| Compound | Symmetry | Case | Functional | ΔV/V0 at shear strain γ = 1.4% [%] | ΔV/V0 at shear strain γ = 3.5% [%] | ΔV/V0 at shear strain γ = 7% [%] | ΔV/V0 at shear strain γ = 10.5% [%] | ΔV/V0 at shear strain γ = 14% [%] | ΔV/V0 at shear strain γ = 15.8% [%] |
|---|---|---|---|---|---|---|---|---|---|
| Zr | #194 | under (0001)[2-1-10] shear, all other stress components relaxed | DFT-r2SCAN | 0.0 | -0.1 | -0.2 | -0.4 | -0.6 | -0.8 |